First-principles data

YMn3Al4O12 in Im-3 by HSE06 (remark: not the ground state) => Poisson's ratio (Hill average) 0.235, longitudinal speed of sound in a polycrystal 9.284 km/s, transverse speed of sound in a polycrystal 5.463 km/s, elastic Debye temperature 861.5 K
ZrOsFeSn in P-43m by PET-OMat-S (machine-learned potential) => bulk modulus 178 GPa
Zr3NbCu2 in P4/mmm, neutral vacant Nb site (Va_Nb), supercell of 24 atoms by PBEsol => density of states within about 0.4 eV of the Fermi level 1.161 states/eV per atom
MgZnSi2P4 in I-4, Sn on the P site (Sn_P), 1 in every 16 substituted by r²SCAN => lattice constant a 5.568 Å, lattice constant c 10.54 Å, mean distance from the doped site to its 4 nearest neighbours 2.602 Å, change in volume per atom 2.511 %
Ti3Ta2C4 in C2/m, Pb on the Ta site (Pb_Ta), 1 in every 6 substituted by r²SCAN+SOC => density of states within about 0.4 eV of the Fermi level 0.309 states/eV per atom
RhHg2 in P4/mmm, neutral vacant Rh site (Va_Rh), 24-atom supercell, Rh-rich conditions by PET-OMat-S (machine-learned potential) => formation energy 0.56 eV
WPd3 in Pmmn, (100) face, thickness t = 4.5 Å by rev-vdW-DF2 (remark: doubtful: it includes the strain energy of another functional's geometry) => surface energy 2.11 J/m²
HfRuPdGa in I-4m2 by HSE12 => density of states within about 0.4 eV of the Fermi level 0.198 states/eV per atom
BaPdSn in P213 by r²SCAN => density of states within about 0.4 eV of the Fermi level 0.332 states/eV per atom
Hf5MoFe4 in P4/mmm by HSE06 => density of states within about 0.2 eV of the Fermi level 0.357 states/eV per atom
RhCoPt2 in R-3m, (10-10) face, thickness t = 7.8 Å by MACE-MPA-0 (machine-learned potential) => surface energy 2.00 J/m²
V7Ir in Im-3m by HISS => volume 12.9 Å³ per atom
Hf3PtCu2Zn3 in P31m, neutral interstitial C (C_i), supercell of 27 atoms by r²SCAN+D3(BJ) => density of states within about 0.4 eV of the Fermi level 0.568 states/eV per atom
ordered Sn0.6Si0.1Ge0.3 in Imm2 by r²SCAN => bulk modulus 52 GPa
NiAl2, (100) film, about 13 Å thick ({111} on the underlying cubic axes), with In for the outermost Al by r²SCAN (remark: doubtful: the cells may differ in a second way, such as a distortion that only some of them made, so their differences needn't come from the stated change) => density of states within about 0.2 eV of the Fermi level 0.422 states/eV per atom
Nb5Cr in Cmmm, (010) face, thickness t = 20.0 Å by PBEsol (remark: doubtful: the k-mesh, or the interpolation on it, may be too coarse) => work function 4.60 eV